compound  case  method  remark  reaction energy for chemisorption from the gas, with reaction at the surface (negative = exothermic) [eV]
C₂H₄ on a Si(100)-(2×1) slab whose dimers each hold one NH₂ and one H, with all NH₂ on the same side of the row  coverage 0.85 per nm², reacted: 2 of its C on 1 Si, inserted into a surface bond, and in the surface 1 Si-Si bond opened  r2SCAN+rVV10  not checked against measurements; other products may be lower  -1.33
trisilylamine adsorbed on dried amorphous SiO2, with strained, exposed Si and 1.4 free OH per nm²  coverage 0.69 per nm², reacted: split into Si2NH6 (on Si) and SiH3 (on O), 1 Si-N bond opened  ωB97M-V//r2SCAN+rVV10  the same calculation in r2SCAN+rVV10 missed its lab check; one small patch, and a learned potential made the glass; the surface is metastable, as it has a lower form; other products may be lower  -2.60